Crystal  Functional  Si-C distance (reacting bond in the first reactant) [Å]  Si-C Mayer bond order (reacting bond in the first reactant)  Hirshfeld charge on the Si in the first reactant [e]  H-Cl distance (reacting bond in the second reactant) [Å]  H-Cl Mayer bond order (reacting bond in the second reactant)
gas-phase formation of SiCl₄ and CH₄ from SiCl₃CH₃ and HCl by protonolysis  ωB97X-D3(BJ)  1.84  1.18  0.36  1.28  0.99